Calculated properties

Within r2SCAN meta-GGA, GaZn3Y3La (R3m) (R3m-type order, 25% pairs of dissimilar atoms) is found to have a volume of 24 Å³ per atom.
Within r2SCAN meta-GGA, BaSrAs2O6 (Cm) is found to have a volume of 15 Å³ per atom.
Within DFT-LDA, VZrHf2N4 (Pmmm) (at 3 gigapascals) is found to have a density of states within about 0.2 eV of the Fermi level of 0.511 states/eV per atom and a largest spin moment on one atom of 0.000 μB.
NiSrSb2O6 (R3) was studied in PET-OMat-S (machine-learned potential), where its shear modulus (Hill average) equals 31.13 GPa, its Young's modulus (Hill average) equals 79.89 GPa, its elastic constant C11 equals 145.6 GPa, its elastic constant C12 equals 71.75 GPa, its elastic constant C13 equals 42.29 GPa and its elastic constant C33 equals 51.17 GPa.